Simulation summary

Compound, Symmetry, Case, Theory, Result
orthorhombic BaAu2PbTe4, I222, -, DFT (r2SCAN), lowest zone-center optical phonon frequency (negative if imaginary) 18.72 cm⁻¹
cubic YSeCl, F-43m, -, SevenNet-0+D3(BJ) (machine-learned potential), lowest zone-center optical phonon frequency (negative if imaginary) 142.0 cm⁻¹
SrCaMg4Zn2Sn2, Amm2, -, DFT-PBEsol, lowest zone-center optical phonon frequency (negative if imaginary) 67.12 cm⁻¹
L12 TiPd3, -, "+2% biaxial strain in the (001) plane, other dimensions held", MEAM (force field), lowest zone-center optical phonon frequency (negative if imaginary) 116.5 cm⁻¹
monoclinic Cd3HgTe4, Pm, -, DFT-PBEsol, lowest zone-center optical phonon frequency (negative if imaginary) 21.24 cm⁻¹
monoclinic In4N2PAs, Pm, +6.75% shear strain between [010] and [001], hybrid DFT (HSE06), lowest zone-center optical phonon frequency (negative if imaginary) 43.58 cm⁻¹
tetragonal LiNaCl2, I-42d, -, DFT-PBEsol, lowest zone-center optical phonon frequency (negative if imaginary) 74.31 cm⁻¹; average electronic part of the relative permittivity 2.327; long-wavelength refractive index n∞ averaged over polarisation directions 1.525; double refraction (ne − no) 0.000
α-Ti, -, +0.5% uniaxial strain along [11-20], DFT (r2SCAN), lowest zone-center optical phonon frequency (negative if imaginary) 147.0 cm⁻¹
Zr2CSi, P63/mmc, -, hybrid DFT (HSE06), lowest zone-center optical phonon frequency (negative if imaginary) 84.41 cm⁻¹
Ti3Pt, P63/mmc, -, DFT-PBEsol, lowest zone-center optical phonon frequency (negative if imaginary) -90.54 cm⁻¹
CrGeS2, R-3m, on the lattice of CrSnS2, DFT (r2SCAN), lowest zone-center optical phonon frequency (negative if imaginary) -102.1 cm⁻¹
monoclinic Mg2Zn2OTe3, Cm, -, MACE-MPA-0 (machine-learned potential), lowest zone-center optical phonon frequency (negative if imaginary) -156.7 cm⁻¹